Simulation summary

When EuCa2Zn2 (Cmmm) is calculated with DFT (PBEsol) (remark: doubtful), the DOS within ~0.2 eV of E_F is 1.060 states/eV per atom. When Sr4PdPt3As4 (strontium palladium platinum arsenide) (#5) is calculated with MACE-MPA-0 (machine-learned potential), the mean atomic volume is 23.8 A^3/atom. When K2NaP (potassium sodium phosphide) (#216) is calculated with DFT (PBEsol), the stiffness matrix element C44 is 9.38 GPa, the Poisson's ratio from the Hill-averaged bulk and shear moduli is 0.321 and the polycrystalline longitudinal sound velocity is 3.904 km s⁻¹. We ran r2SCAN meta-GGA on the Zr-Cu-Cd compound ZrCu2Cd (#225) and found that its DOS within ~0.2 eV of E_F is 0.346 states/eV per atom and its ⟨v_F⟩ is 5.771 10⁵ m/s. We ran r2SCAN meta-GGA on A15 SnTa3 and found that its DOS within ~0.4 eV of E_F is 0.958 states/eV per atom and its largest normal-mode wavenumber at the simulation cell's Brillouin-zone center is 200.6 cm-1. We ran DFT-LDA on HfZr2C2 (hafnium zirconium carbide) (#12) and found that its DOS within ~0.4 eV of E_F is 0.460 states/eV per atom. We ran MACE-MPA-0 (machine-learned potential) on BSbO4 (F-43m) and found that its mean atomic volume is 18.8 A^3/atom. When Hg7S2Se3Te2 (#160) is calculated with DFT (PBEsol), the compression modulus is 49 GPa.